DFT results

According to r2SCAN with HSE06 band edges, Cd on Ba's site in tetragonal BaTiO3 (P4mm) (remark: the perfect host is probably unstable at 0 K; the carriers may be the host's own; a charge may not be stable) has a maximum stable charge state of 2 e.